Simulation summary

formula, symmetry, case, method, remark, result, observed
In2NAs, Pmn21, "(100) surface plane, 7.8 Å slab", DFT (PBEsol), -, E_vac − E_VBM 5.07 eV, -
MgCd2O3, P-3m1, "(10-10) surface plane, 5.6 Å slab", PBE0@PBE, -, E_vac − E_CBM 4.57 eV, -
Z-phase NbCrN, -, "(100) surface plane, 7.5 Å slab", vdW-DF-cx, doubtful, magnetization M 0.22 μB/atom, -
PbPTe3, R-3, "2D sheet, 2 monolayers", rev-vdW-DF2, -, theoretical Eg 0.89 eV, -
Nb6AlIn, Pm-3, -, SevenNet-0 (machine-learned potential), -, Debye temperature ΘD from the average sound velocity 315.2 K, -
AlBN2, P-4m2, -, DFT-LDA, -, theoretical Eg 3.01 eV, -
Cu3In2AlO6, C2/m, "(100) surface plane, 7.1 Å slab", DFT (PBE), -, surface energy per unit area 1.59 J/m^2, -
Ta3CN2, Ama2, "(010) surface plane, 9.1 Å slab", DFT (PBE), -, average nearest-neighbor distance ⟨dNN⟩ 2.048 Å; slab thickness between the outermost nuclei 8.108 Å; smallest interatomic separation 1.960 Å, -
GeSi9, Cm, "substitutional Ga on the Si site (site 1 of 5), substitution level 1/27", SevenNet-0 (machine-learned potential), -, substitution energy 0.08 eV, -
Bi2Te2Se, R-3m, "sheet, 2 layers", PBE+D3(BJ), -, E_vac − E_VBM 5.07 eV, -
Fe4Ni, Fmmm, "(010) surface plane, 4.0 Å slab", DFT (PBE), -, work function φ 4.72 eV, -
Ga4TeSe3, P3m1, "substitutional S on the Se site (site 6 of 6), substitution level 1/18", HSE06@PBE, -, theoretical largest eigenvalue gap in the neighborhood of the Fermi level 1.107 eV; theoretical energy gap between occupied and unoccupied states 1.107 eV, -
NiAs-type CrSb, P63/mmc, "(11-20) surface plane, 8.0 Å slab", DFT-LDA, -, magnetization M 1.51 μB/atom, -
HfTiSe4, -, "substitutional Zr on the Hf site in a sheet, substitution level 1/6", PET-OMAD-S (machine-learned potential), -, substitution energy -0.04 eV, -
MgZnO2, P4/mmm, "substitutional La on the Mg site, substitution level 1/8", WC, -, theoretical largest eigenvalue gap in the neighborhood of the Fermi level 1.251 eV; theoretical energy gap between occupied and unoccupied states 0.000 eV, "Mg0.5Zn0.5O (alloy): band gap 4.5 eV (film, metastable solid solution)"
Ni2Al5, R-3m, "(11-20) surface, 7.1 Å film", DFT (PBE), -, average nearest-neighbor distance ⟨dNN⟩ 2.462 Å; slab thickness between the outermost nuclei 5.770 Å; smallest interatomic separation 2.341 Å, -
AuH4CoO4, P-1, -, r2SCAN+rVV10, -, ΔHf -0.87 eV per atom, -
Ti2ZrRuO8, Immm, -, r2SCAN meta-GGA, doubtful: it includes the strain energy of another functional's geometry, ΔHf -2.84 eV per atom, -
Sc3InGa2N6, Cm, "substitutional Si on the Ga site (site 2 of 2), substitution level 1/4", DFT (PBEsol), -, "cell parameter a 16.14 Å; b 3.113 Å; lattice parameter c 5.367 Å; ⟨dNN⟩ (dopant site, 6-fold coordination) 2.015 Å; per-atom volume change ΔV/V0 -1.926 %", -
SnGe2, P3m1, -, r2SCAN meta-GGA, doubtful, mean density of states in a window of roughly ±0.4 eV centred on EF 0.058 states/eV per atom, -
Ta3TiC4, Cmmm, -, DFT (PBEsol), -, mean density of states in a window of roughly ±0.4 eV centred on EF 0.306 states/eV per atom, -
Ga2SeS, P-3m1, "neutral interstitial S, simulation box of 32 atoms", PBE+D3(BJ), -, largest displacement of a host atom 0.859 Å, -
Sn3CGe2, P3m1, "(11-20) surface plane, 4.1 Å slab", DFT (PBE), -, surface energy per unit area 0.39 J/m^2, -
TiO2, Pnma, "(001) surface, 18.1 Å film", Buckingham (force field), -, surface energy per unit area 0.74 J/m^2, "TiO2 (rutile, P42/mnm): mean surface energy 2.2 J/m² (surface enthalpy)"